Ge_Ru substitutional defect in amorphous Ru50Ta50, site-averaged by r2SCAN (remark: this method missed its lab check; a learned potential made the glass; only 1 site gave a value; sites were chosen for an easy hop of the host's atom) → activation energy of the vacancy hop relative to Ru's own (barrier difference less binding) -0.35 eV
Ir_Ru substitutional defect in amorphous Ru50Ta50, site-averaged by RPBE on r2SCAN geometries (remark: the same calculation in r2SCAN missed its lab check; a learned potential made the glass; only 2 sites gave a value; sites were chosen for an easy hop of the host's atom) → activation energy of the vacancy hop relative to Ru's own (barrier difference less binding) 0.15 eV